Relaxed structures from a DFT study of NiCp2 adsorbed on TiN(111), with a full layer of NH in the places of the next N

They can include metastable forms and reference structures, such as a clean host or a free molecule. Learned potentials proposed many of the starting structures, and made any amorphous part.

A slab (C10H22N48NiO12Ti48, net moment 2 μB), relaxed in r2SCAN+rVV10 with the first 48 atoms held:
141
Lattice="10.3475 0 0 -5.1737 8.9612 0 0 0 31" pbc="T T F"
O 1.725 0 5
O 6.898 0 5
O -0.862 1.494 5
O 4.311 1.494 5
O 1.725 2.987 5
O 6.898 2.987 5
O -0.862 4.481 5
O 4.311 4.481 5
O -3.449 5.974 5
O 1.725 5.974 5
O -0.862 7.468 5
O 4.311 7.468 5
Ti 3.449 0 5.95
Ti 8.623 0 5.95
Ti 0.862 1.494 5.95
Ti 6.036 1.494 5.95
Ti -1.725 2.987 5.95
Ti 3.449 2.987 5.95
Ti 0.862 4.481 5.95
Ti 6.036 4.481 5.95
Ti -1.725 5.974 5.95
Ti 3.449 5.974 5.95
Ti -4.311 7.468 5.95
Ti 0.862 7.468 5.95
N 0 0 7.17
N 5.174 0 7.17
N 2.587 1.494 7.17
N 7.761 1.494 7.17
N 0 2.987 7.17
N 5.174 2.987 7.17
N -2.587 4.481 7.17
N 2.587 4.481 7.17
N 0 5.974 7.17
N 5.174 5.974 7.17
N -2.587 7.468 7.17
N 2.587 7.468 7.17
Ti 1.725 0 8.389
Ti 6.898 0 8.389
Ti -0.862 1.494 8.389
Ti 4.311 1.494 8.389
Ti 1.725 2.987 8.389
Ti 6.898 2.987 8.389
Ti -0.862 4.481 8.389
Ti 4.311 4.481 8.389
Ti -3.449 5.974 8.389
Ti 1.725 5.974 8.389
Ti -0.862 7.468 8.389
Ti 4.311 7.468 8.389
N 3.449 0.001 9.612
N 8.624 0.001 9.611
N 0.863 1.493 9.613
N 6.035 1.494 9.611
N -1.724 2.986 9.609
N 3.448 2.987 9.611
N 0.863 4.48 9.61
N 6.035 4.481 9.61
N -1.724 5.974 9.609
N 3.449 5.975 9.611
N -4.312 7.469 9.612
N 0.863 7.469 9.61
Ti 5.174 0.001 10.834
Ti 2.59 1.494 10.842
Ti 7.762 1.494 10.835
Ti 0 2.988 10.836
Ti 5.174 2.988 10.835
Ti 2.586 4.481 10.835
Ti 7.758 4.482 10.828
Ti 0.002 5.978 10.828
Ti 5.174 5.974 10.834
Ti -2.586 7.468 10.834
Ti 2.587 7.469 10.836
Ti 5.173 8.96 10.842
N 6.897 2.988 12.048
N -0.863 4.481 12.043
N 1.725 5.976 12.049
N 6.897 5.974 12.049
N -0.861 7.469 12.049
N 1.725 0 12.056
N 6.899 0 12.052
N 4.31 1.493 12.055
N 9.484 1.493 12.055
N 1.726 2.987 12.054
N 4.311 4.48 12.052
N 4.312 7.469 12.055
Ti 3.449 0.001 13.293
Ti 8.622 0.007 13.297
Ti 0.861 1.504 13.294
Ti 6.029 1.495 13.275
Ti 3.451 2.995 13.294
Ti 8.62 2.987 13.277
Ti 0.87 4.488 13.277
Ti 6.042 4.482 13.283
Ti -1.718 5.968 13.269
Ti 3.456 5.984 13.277
Ti -4.306 7.47 13.292
Ti 0.863 7.468 13.284
N -0.003 2.995 14.342
N -2.584 7.462 14.347
N 0.001 0.001 14.359
N 2.586 1.495 14.36
N 7.757 1.496 14.358
N 5.176 2.989 14.358
N -2.583 4.48 14.354
N 2.588 4.485 14.358
N -0.001 5.971 14.354
N 5.176 5.974 14.359
N 2.585 7.468 14.358
N -0.001 8.96 14.359
H -0.067 3.09 15.348
H 2.559 1.468 15.374
H 7.681 1.514 15.369
H 5.178 2.977 15.373
H -2.58 4.477 15.37
H 2.588 4.529 15.371
H 5.151 5.903 15.371
H -0.018 5.958 15.369
H -2.527 7.35 15.352
H 2.577 7.451 15.373
H 0.041 8.941 15.373
H -5.14 8.954 15.373
H -0.801 1.557 16.634
H -4.197 7.442 16.697
H 1.511 2.92 16.774
H -1.888 8.816 16.782
C -0.313 1.88 17.542
C 0.912 2.604 17.616
C -3.672 7.741 17.593
C -2.449 8.468 17.638
Ni 1.165 0.68 18.571
C -0.758 1.638 18.87
C -4.09 7.504 18.93
C 1.218 2.807 18.989
C -2.114 8.678 19.003
H 8.699 1.097 19.149
H 5.357 6.991 19.231
H 3.922 0.252 19.369
H 2.092 3.309 19.375
C 0.188 2.209 19.763
C -3.128 8.084 19.801
H 0.141 2.18 20.841
H -3.17 8.087 20.88

A slab (C10H22N48NiO12Ti48, net moment 2 μB), relaxed in r2SCAN+rVV10 with the first 48 atoms held:
141
Lattice="10.3475 0 0 -5.1737 8.9612 0 0 0 31" pbc="T T F"
O 1.725 0 5
O 6.898 0 5
O -0.862 1.494 5
O 4.311 1.494 5
O 1.725 2.987 5
O 6.898 2.987 5
O -0.862 4.481 5
O 4.311 4.481 5
O -3.449 5.974 5
O 1.725 5.974 5
O -0.862 7.468 5
O 4.311 7.468 5
Ti 3.449 0 5.95
Ti 8.623 0 5.95
Ti 0.862 1.494 5.95
Ti 6.036 1.494 5.95
Ti -1.725 2.987 5.95
Ti 3.449 2.987 5.95
Ti 0.862 4.481 5.95
Ti 6.036 4.481 5.95
Ti -1.725 5.974 5.95
Ti 3.449 5.974 5.95
Ti -4.311 7.468 5.95
Ti 0.862 7.468 5.95
N 0 0 7.17
N 5.174 0 7.17
N 2.587 1.494 7.17
N 7.761 1.494 7.17
N 0 2.987 7.17
N 5.174 2.987 7.17
N -2.587 4.481 7.17
N 2.587 4.481 7.17
N 0 5.974 7.17
N 5.174 5.974 7.17
N -2.587 7.468 7.17
N 2.587 7.468 7.17
Ti 1.725 0 8.389
Ti 6.898 0 8.389
Ti -0.862 1.494 8.389
Ti 4.311 1.494 8.389
Ti 1.725 2.987 8.389
Ti 6.898 2.987 8.389
Ti -0.862 4.481 8.389
Ti 4.311 4.481 8.389
Ti -3.449 5.974 8.389
Ti 1.725 5.974 8.389
Ti -0.862 7.468 8.389
Ti 4.311 7.468 8.389
N 3.449 0 9.61
N 8.623 0 9.611
N 0.862 1.494 9.61
N 6.037 1.494 9.61
N -1.726 2.988 9.611
N 3.449 2.989 9.61
N 0.862 4.481 9.611
N 6.036 4.482 9.612
N -1.725 5.974 9.611
N 3.45 5.974 9.612
N -4.312 7.467 9.612
N 0.863 7.467 9.61
Ti 0.001 0.002 10.835
Ti 2.584 1.494 10.83
Ti 7.76 1.495 10.834
Ti -0.001 2.988 10.834
Ti 5.173 2.988 10.835
Ti -2.584 4.482 10.841
Ti 2.588 4.481 10.836
Ti 0.001 5.976 10.834
Ti 5.173 5.977 10.843
Ti -2.586 7.469 10.835
Ti 2.587 7.468 10.836
Ti 0.003 8.96 10.829
N 1.723 0.001 12.05
N 4.311 1.494 12.043
N 1.724 2.987 12.048
N -0.861 7.467 12.049
N 1.725 8.96 12.049
N -0.863 1.496 12.051
N 6.9 2.988 12.053
N -0.864 4.481 12.054
N 4.311 4.482 12.056
N -3.449 5.975 12.056
N 1.726 5.976 12.052
N 4.312 7.468 12.056
Ti 3.456 0.013 13.27
Ti 0.869 1.5 13.282
Ti 6.044 1.494 13.275
Ti -1.723 2.987 13.294
Ti 3.449 2.995 13.281
Ti 0.855 4.486 13.275
Ti 6.035 4.479 13.293
Ti -1.726 5.98 13.291
Ti 3.448 5.976 13.298
Ti -4.306 7.474 13.294
Ti 0.862 7.474 13.285
Ti 3.456 8.959 13.277
N 5.173 2.98 14.343
N -2.582 7.474 14.348
N 0.003 0.003 14.359
N 5.173 0.005 14.354
N 2.591 1.497 14.355
N 7.762 1.491 14.357
N 0.002 2.987 14.358
N 2.583 4.48 14.358
N 7.759 4.481 14.361
N -0.001 5.977 14.359
N 5.175 5.975 14.358
N 2.585 7.469 14.359
H 5.128 2.861 15.348
H 5.159 0.002 15.369
H -0.032 0.067 15.371
H 7.756 1.44 15.371
H 2.592 1.479 15.37
H 0.002 2.98 15.373
H 2.497 4.443 15.368
H 7.735 4.489 15.376
H 0.03 5.972 15.373
H 5.205 5.965 15.372
H 2.579 7.468 15.374
H -2.514 7.553 15.356
H 4.336 4.415 16.544
H -4.216 7.501 16.604
H 6.628 3.065 16.916
H -1.927 6.131 16.933
C 4.756 4.138 17.5
C -3.766 7.241 17.551
C 5.969 3.419 17.697
C -2.554 6.516 17.725
Ni 6.16 5.386 18.58
C 4.216 4.442 18.779
C -4.288 7.537 18.839
H 3.309 4.996 18.968
H 5.14 8.064 19.043
C 6.175 3.28 19.096
C -2.33 6.366 19.121
H 7.016 2.795 19.568
H -1.502 5.846 19.578
C 5.092 3.912 19.764
C -3.402 6.996 19.808
H 4.966 3.992 20.833
H -3.53 7.039 20.879

A slab (C10H22N48NiO12Ti48, net moment 2 μB), relaxed in r2SCAN+rVV10 with the first 48 atoms held:
141
Lattice="10.3475 0 0 -5.1737 8.9612 0 0 0 31" pbc="T T F"
O 1.725 0 5
O 6.898 0 5
O -0.862 1.494 5
O 4.311 1.494 5
O 1.725 2.987 5
O 6.898 2.987 5
O -0.862 4.481 5
O 4.311 4.481 5
O -3.449 5.974 5
O 1.725 5.974 5
O -0.862 7.468 5
O 4.311 7.468 5
Ti 3.449 0 5.95
Ti 8.623 0 5.95
Ti 0.862 1.494 5.95
Ti 6.036 1.494 5.95
Ti -1.725 2.987 5.95
Ti 3.449 2.987 5.95
Ti 0.862 4.481 5.95
Ti 6.036 4.481 5.95
Ti -1.725 5.974 5.95
Ti 3.449 5.974 5.95
Ti -4.311 7.468 5.95
Ti 0.862 7.468 5.95
N 0 0 7.17
N 5.174 0 7.17
N 2.587 1.494 7.17
N 7.761 1.494 7.17
N 0 2.987 7.17
N 5.174 2.987 7.17
N -2.587 4.481 7.17
N 2.587 4.481 7.17
N 0 5.974 7.17
N 5.174 5.974 7.17
N -2.587 7.468 7.17
N 2.587 7.468 7.17
Ti 1.725 0 8.389
Ti 6.898 0 8.389
Ti -0.862 1.494 8.389
Ti 4.311 1.494 8.389
Ti 1.725 2.987 8.389
Ti 6.898 2.987 8.389
Ti -0.862 4.481 8.389
Ti 4.311 4.481 8.389
Ti -3.449 5.974 8.389
Ti 1.725 5.974 8.389
Ti -0.862 7.468 8.389
Ti 4.311 7.468 8.389
N 3.45 0 9.612
N 8.623 0 9.611
N 0.864 1.494 9.609
N 6.035 1.494 9.612
N -1.724 2.988 9.61
N 3.449 2.987 9.611
N 0.863 4.482 9.61
N 6.035 4.481 9.61
N -1.724 5.976 9.61
N 3.448 5.975 9.61
N -4.311 7.469 9.61
N 0.862 7.469 9.612
Ti 0.002 0.003 10.832
Ti 5.174 0.003 10.843
Ti 2.587 1.496 10.836
Ti 7.761 1.496 10.834
Ti 0.003 2.985 10.83
Ti 5.174 2.989 10.835
Ti 2.587 4.485 10.834
Ti 7.759 4.481 10.832
Ti -0.001 5.976 10.837
Ti 5.172 5.977 10.832
Ti -2.586 7.468 10.836
Ti 2.59 7.469 10.838
N -0.86 1.495 12.048
N 1.725 2.987 12.049
N -0.863 4.481 12.045
N -3.449 5.975 12.048
N 1.726 0.002 12.051
N 6.898 0.002 12.055
N 4.313 1.494 12.056
N 6.898 2.988 12.051
N 4.311 4.484 12.05
N 1.727 5.976 12.054
N -0.863 7.469 12.057
N 4.311 7.468 12.051
Ti 3.451 0.002 13.296
Ti 8.623 0.008 13.28
Ti 0.862 1.498 13.287
Ti 6.041 1.503 13.295
Ti -1.719 3.001 13.275
Ti 3.454 2.986 13.279
Ti 0.87 4.48 13.273
Ti 6.042 4.49 13.278
Ti -1.723 5.983 13.287
Ti 3.451 5.976 13.296
Ti 0.865 7.467 13.293
Ti 6.03 7.474 13.272
N 0 5.968 14.345
N -0.002 0.003 14.357
N 5.177 0.002 14.357
N 2.585 1.495 14.359
N 7.766 1.499 14.35
N 0 2.991 14.355
N 5.176 2.993 14.357
N -2.584 4.485 14.356
N 2.589 4.479 14.357
N 5.176 5.977 14.358
N -2.591 7.469 14.358
N 2.588 7.471 14.359
H 2.58 1.493 15.374
H 7.831 1.546 15.36
H -0.012 2.992 15.37
H 5.142 3.079 15.367
H 2.575 4.441 15.371
H 7.758 4.466 15.371
H -0.025 5.857 15.352
H 5.179 5.967 15.373
H -2.696 7.439 15.366
H 2.597 7.525 15.372
H -5.167 8.949 15.371
H 0.029 8.941 15.371
H 6.05 1.577 16.478
H -0.893 7.404 16.536
H 1.546 6.338 16.873
H 8.387 0.549 17.325
C 6.342 1.436 17.509
C -0.438 7.162 17.486
C 0.857 6.599 17.664
C 7.579 0.892 17.955
H 4.553 2.133 18.648
Ni 0.793 8.56 18.592
C 5.555 1.729 18.655
C -1.006 7.369 18.772
H -1.976 7.798 18.974
C 1.087 6.46 19.06
C 7.554 0.852 19.376
H 1.986 6.08 19.52
C -0.064 6.936 19.744
C 6.303 1.369 19.807
H 8.339 0.477 20.014
H 5.97 1.452 20.831
H -0.193 6.977 20.814

A slab (C10H22N48NiO12Ti48, net moment 2 μB), relaxed in r2SCAN+rVV10 with the first 48 atoms held:
141
Lattice="10.3475 0 0 -5.1737 8.9612 0 0 0 31" pbc="T T F"
O 1.725 0 5
O 6.898 0 5
O -0.862 1.494 5
O 4.311 1.494 5
O 1.725 2.987 5
O 6.898 2.987 5
O -0.862 4.481 5
O 4.311 4.481 5
O -3.449 5.974 5
O 1.725 5.974 5
O -0.862 7.468 5
O 4.311 7.468 5
Ti 3.449 0 5.95
Ti 8.623 0 5.95
Ti 0.862 1.494 5.95
Ti 6.036 1.494 5.95
Ti -1.725 2.987 5.95
Ti 3.449 2.987 5.95
Ti 0.862 4.481 5.95
Ti 6.036 4.481 5.95
Ti -1.725 5.974 5.95
Ti 3.449 5.974 5.95
Ti -4.311 7.468 5.95
Ti 0.862 7.468 5.95
N 0 0 7.17
N 5.174 0 7.17
N 2.587 1.494 7.17
N 7.761 1.494 7.17
N 0 2.987 7.17
N 5.174 2.987 7.17
N -2.587 4.481 7.17
N 2.587 4.481 7.17
N 0 5.974 7.17
N 5.174 5.974 7.17
N -2.587 7.468 7.17
N 2.587 7.468 7.17
Ti 1.725 0 8.389
Ti 6.898 0 8.389
Ti -0.862 1.494 8.389
Ti 4.311 1.494 8.389
Ti 1.725 2.987 8.389
Ti 6.898 2.987 8.389
Ti -0.862 4.481 8.389
Ti 4.311 4.481 8.389
Ti -3.449 5.974 8.389
Ti 1.725 5.974 8.389
Ti -0.862 7.468 8.389
Ti 4.311 7.468 8.389
N 3.449 0.001 9.61
N 8.623 0 9.611
N 0.862 1.493 9.611
N 6.036 1.495 9.611
N 3.45 2.988 9.611
N 8.622 2.987 9.609
N 0.863 4.481 9.608
N 6.035 4.481 9.612
N -1.726 5.974 9.609
N 3.451 5.974 9.613
N 0.864 7.468 9.609
N 6.035 7.467 9.613
Ti 0 0 10.839
Ti 2.587 1.493 10.835
Ti 7.762 1.495 10.833
Ti -0.001 2.99 10.828
Ti 5.173 2.99 10.841
Ti -2.585 4.48 10.834
Ti 2.587 4.479 10.836
Ti 0.001 5.975 10.825
Ti 5.173 5.975 10.847
Ti -2.586 7.47 10.834
Ti 2.586 7.471 10.835
Ti 0.002 8.96 10.83
N 4.311 1.495 12.05
N 1.726 2.987 12.048
N -0.862 4.479 12.044
N 1.725 5.975 12.046
N -0.861 7.47 12.044
N 1.725 -0.001 12.054
N 6.9 0 12.05
N 9.484 1.493 12.05
N 6.899 2.989 12.053
N 4.311 4.481 12.062
N 6.896 5.975 12.054
N 4.311 7.468 12.06
Ti 3.451 0.014 13.283
Ti 0.867 1.505 13.277
Ti 6.041 1.49 13.276
Ti 3.453 2.999 13.297
Ti 8.624 2.982 13.283
Ti 0.853 4.486 13.266
Ti 6.042 4.482 13.303
Ti -1.724 5.977 13.264
Ti 3.455 5.976 13.295
Ti -4.302 7.478 13.3
Ti 0.855 7.468 13.275
Ti 3.452 8.956 13.295
N 0.002 0.007 14.354
N 2.587 1.499 14.358
N 7.761 1.491 14.359
N 0 2.99 14.354
N 5.178 2.981 14.355
N -2.581 4.481 14.354
N 2.578 4.484 14.356
N -0.003 5.974 14.352
N 5.179 5.977 14.362
N -2.58 7.469 14.354
N 2.58 7.464 14.357
N -0.001 8.96 14.354
H 0.004 0.078 15.365
H 2.578 1.49 15.374
H 7.75 1.486 15.374
H 5.196 2.898 15.366
H -0.005 2.973 15.368
H -2.515 4.501 15.365
H 2.418 4.475 15.357
H -0.015 5.959 15.367
H 5.187 6.003 15.378
H -2.466 7.429 15.36
H 2.486 7.405 15.365
H 0 8.958 15.369
H 4.047 4.38 16.445
H -3.91 7.788 16.716
H 3.778 8.003 16.818
H 6.633 4.151 17.071
C 4.442 4.316 17.448
C -4.498 7.828 17.621
C 4.433 7.941 17.674
C 5.82 4.198 17.78
Ni 5.041 6.061 18.582
C 3.703 4.362 18.662
H 2.632 4.462 18.749
C -4.013 7.756 18.954
C 4.043 7.938 19.04
C 5.932 4.172 19.196
H -2.98 7.652 19.249
H 3.031 7.994 19.412
C 4.624 4.273 19.741
H 6.851 4.106 19.758
C 5.218 7.824 19.831
H 4.375 4.298 20.79
H 5.255 7.776 20.909

A slab (C10H22N48NiO12Ti48, net moment 2 μB), relaxed in r2SCAN+rVV10 with the first 48 atoms held:
141
Lattice="10.3475 0 0 -5.1737 8.9612 0 0 0 31" pbc="T T F"
O 1.725 0 5
O 6.898 0 5
O -0.862 1.494 5
O 4.311 1.494 5
O 1.725 2.987 5
O 6.898 2.987 5
O -0.862 4.481 5
O 4.311 4.481 5
O -3.449 5.974 5
O 1.725 5.974 5
O -0.862 7.468 5
O 4.311 7.468 5
Ti 3.449 0 5.95
Ti 8.623 0 5.95
Ti 0.862 1.494 5.95
Ti 6.036 1.494 5.95
Ti -1.725 2.987 5.95
Ti 3.449 2.987 5.95
Ti 0.862 4.481 5.95
Ti 6.036 4.481 5.95
Ti -1.725 5.974 5.95
Ti 3.449 5.974 5.95
Ti -4.311 7.468 5.95
Ti 0.862 7.468 5.95
N 0 0 7.17
N 5.174 0 7.17
N 2.587 1.494 7.17
N 7.761 1.494 7.17
N 0 2.987 7.17
N 5.174 2.987 7.17
N -2.587 4.481 7.17
N 2.587 4.481 7.17
N 0 5.974 7.17
N 5.174 5.974 7.17
N -2.587 7.468 7.17
N 2.587 7.468 7.17
Ti 1.725 0 8.389
Ti 6.898 0 8.389
Ti -0.862 1.494 8.389
Ti 4.311 1.494 8.389
Ti 1.725 2.987 8.389
Ti 6.898 2.987 8.389
Ti -0.862 4.481 8.389
Ti 4.311 4.481 8.389
Ti -3.449 5.974 8.389
Ti 1.725 5.974 8.389
Ti -0.862 7.468 8.389
Ti 4.311 7.468 8.389
N 3.449 -0.001 9.612
N 8.623 0 9.61
N 0.863 1.493 9.61
N 6.035 1.494 9.611
N -1.725 2.989 9.609
N 3.45 2.987 9.61
N 0.862 4.482 9.609
N 6.036 4.482 9.611
N -1.725 5.976 9.613
N 3.45 5.975 9.61
N -4.311 7.468 9.612
N 0.861 7.468 9.611
Ti -0.001 0.001 10.834
Ti 2.587 1.497 10.837
Ti 7.762 1.497 10.83
Ti 0 2.989 10.829
Ti 5.174 2.988 10.833
Ti 2.587 4.479 10.83
Ti 7.76 4.479 10.837
Ti 0.001 5.977 10.836
Ti 5.173 5.976 10.837
Ti -2.586 7.468 10.845
Ti 2.589 7.469 10.833
Ti 0 8.96 10.839
N 6.899 0 12.048
N -0.863 1.496 12.047
N 1.726 2.988 12.048
N -0.863 4.481 12.049
N 4.312 4.48 12.05
N 1.725 5.976 12.047
N 4.31 1.494 12.052
N 6.899 2.99 12.051
N -3.45 5.975 12.057
N -0.861 7.468 12.06
N 4.312 7.469 12.052
N -3.449 8.96 12.055
Ti 3.454 0.007 13.298
Ti 8.616 0.001 13.278
Ti 0.867 1.495 13.274
Ti 6.042 1.506 13.272
Ti -1.718 2.988 13.285
Ti 3.456 2.993 13.288
Ti 0.868 4.475 13.269
Ti 6.043 4.49 13.289
Ti -1.72 5.98 13.293
Ti 3.444 5.978 13.277
Ti 0.859 7.471 13.294
Ti 6.03 7.474 13.297
N -0.004 0.005 14.355
N 5.179 0.009 14.353
N 2.588 1.497 14.358
N 7.762 1.493 14.355
N 0.002 2.986 14.355
N 5.176 2.99 14.358
N -2.583 4.481 14.359
N 2.586 4.482 14.355
N 0.003 5.968 14.355
N 5.169 5.972 14.354
N -2.59 7.47 14.357
N 2.583 7.468 14.357
H 5.248 0.071 15.363
H 10.266 0.102 15.362
H 2.552 1.489 15.372
H 7.746 1.481 15.369
H 0.005 2.977 15.369
H 5.174 2.975 15.372
H -2.552 4.47 15.373
H 2.584 4.479 15.37
H 0.079 5.854 15.359
H 5.091 5.913 15.363
H -2.625 7.455 15.371
H 2.584 7.457 15.372
H -0.763 7.4 16.323
H 5.83 7.561 16.462
H 6.519 5.085 17.226
C -0.786 7.595 17.385
H 3.775 0.779 17.474
C 5.921 7.22 17.483
C 6.289 5.907 17.887
C -1.124 8.834 17.995
H -0.243 5.622 18.281
C -0.514 6.659 18.419
Ni -2.567 7.323 18.589
H 0.281 0.084 18.682
C 5.727 8.001 18.654
C 6.323 5.878 19.308
C -1.062 8.663 19.404
C -0.684 7.318 19.666
C 5.975 7.172 19.781
H 6.586 5.029 19.919
H 3.89 0.454 20.145
H -0.567 6.871 20.642
H 5.927 7.476 20.816

A slab (C10H22N48NiO12Ti48, net moment 1.9 μB), relaxed in rev-vdW-DF2 with the first 48 atoms held:
141
Lattice="10.362 0 0 -5.181 8.9737 0 0 0 31.0434" pbc="T T F"
O 1.727 0 5.007
O 6.908 0 5.007
O -0.863 1.496 5.007
O 4.317 1.496 5.007
O 1.727 2.991 5.007
O 6.908 2.991 5.007
O -0.863 4.487 5.007
O 4.317 4.487 5.007
O -3.454 5.982 5.007
O 1.727 5.982 5.007
O -0.863 7.479 5.007
O 4.317 7.479 5.007
Ti 3.454 0 5.958
Ti 8.635 0 5.958
Ti 0.863 1.496 5.958
Ti 6.045 1.496 5.958
Ti -1.727 2.991 5.958
Ti 3.454 2.991 5.958
Ti 0.863 4.487 5.958
Ti 6.045 4.487 5.958
Ti -1.727 5.982 5.958
Ti 3.454 5.982 5.958
Ti -4.317 7.479 5.958
Ti 0.863 7.479 5.958
N 0 0 7.18
N 5.181 0 7.18
N 2.591 1.496 7.18
N 7.772 1.496 7.18
N 0 2.991 7.18
N 5.181 2.991 7.18
N -2.591 4.487 7.18
N 2.591 4.487 7.18
N 0 5.982 7.18
N 5.181 5.982 7.18
N -2.591 7.479 7.18
N 2.591 7.479 7.18
Ti 1.727 0 8.401
Ti 6.908 0 8.401
Ti -0.863 1.496 8.401
Ti 4.317 1.496 8.401
Ti 1.727 2.991 8.401
Ti 6.908 2.991 8.401
Ti -0.863 4.487 8.401
Ti 4.317 4.487 8.401
Ti -3.454 5.982 8.401
Ti 1.727 5.982 8.401
Ti -0.863 7.479 8.401
Ti 4.317 7.479 8.401
N 3.454 0.001 9.625
N 8.636 0.001 9.624
N 0.864 1.495 9.625
N 6.044 1.496 9.624
N -1.726 2.991 9.623
N 3.454 2.991 9.624
N 0.865 4.487 9.623
N 6.044 4.487 9.623
N -1.727 5.983 9.622
N 3.454 5.984 9.624
N -4.317 7.479 9.624
N 0.864 7.48 9.623
Ti 5.182 0.002 10.849
Ti 7.773 1.497 10.85
Ti -2.592 4.488 10.845
Ti 0.002 5.987 10.845
Ti -2.589 7.479 10.85
Ti 0 0 10.856
Ti 2.593 1.498 10.856
Ti 0.001 2.993 10.851
Ti 5.182 2.993 10.851
Ti 2.591 4.488 10.851
Ti 5.182 5.984 10.85
Ti 2.591 7.48 10.851
N 1.728 0 12.071
N 6.909 0 12.067
N -0.864 1.496 12.07
N 4.317 1.496 12.07
N 1.729 2.992 12.07
N 6.907 2.992 12.065
N -0.863 4.488 12.059
N 4.318 4.487 12.068
N -3.455 5.983 12.065
N 1.728 5.985 12.065
N -0.862 7.48 12.065
N 4.319 7.48 12.07
Ti 3.455 0 13.306
Ti 8.634 0.006 13.309
Ti 0.863 1.505 13.308
Ti 6.039 1.498 13.293
Ti 3.455 2.998 13.31
Ti 8.632 2.992 13.293
Ti 0.87 4.493 13.293
Ti 6.05 4.489 13.299
Ti -1.72 5.977 13.286
Ti 3.461 5.992 13.293
Ti -4.312 7.481 13.308
Ti 0.864 7.477 13.299
N 0.001 0.002 14.384
N 2.59 1.496 14.384
N 7.769 1.498 14.383
N -0.003 2.998 14.368
N 5.183 2.993 14.384
N -2.586 4.487 14.38
N 2.592 4.492 14.383
N 0 5.98 14.38
N 5.184 5.984 14.385
N -2.587 7.474 14.373
N 2.589 7.479 14.384
N -0.001 8.972 14.384
H 0.019 0.006 15.408
H 2.572 1.462 15.408
H 7.716 1.51 15.405
H 5.187 2.985 15.409
H -0.057 3.08 15.385
H -2.583 4.485 15.405
H 2.592 4.54 15.405
H 5.167 5.931 15.407
H -0.014 5.967 15.405
H -2.539 7.377 15.389
H 2.582 7.465 15.408
H 0.041 8.956 15.407
H -0.764 1.631 16.835
H 1.604 2.942 16.789
H -4.178 7.519 16.822
H -1.809 8.828 16.862
C -0.207 1.975 17.705
C 1.044 2.666 17.681
C -3.623 7.809 17.712
C -2.373 8.5 17.733
Ni 1.298 0.759 18.691
C 1.438 2.907 19.03
C -0.581 1.792 19.069
C -4.027 7.59 19.063
C -2.007 8.706 19.097
H 2.352 3.403 19.348
H 4.068 0.241 19.447
H 8.884 1.288 19.422
H 5.419 7.1 19.383
C 0.435 2.367 19.887
C -3.029 8.145 19.918
H 0.449 2.379 20.974
H -3.05 8.15 21.004
